DFT results

La2ScGa2 (Immm) | GGA-PBEsol | lowest optical phonon at the zone centre (negative if imaginary): 51.95 cm⁻¹ | electron-phonon coupling constant λ: 0.703 | electrons' mean free path at 300 K: 2.557 nm
cubic Ag4 Ba1 La1 (F4̄3m, #216) | HSE06 hybrid DFT | lowest optical phonon at the zone centre (negative if imaginary): 56.13 cm⁻¹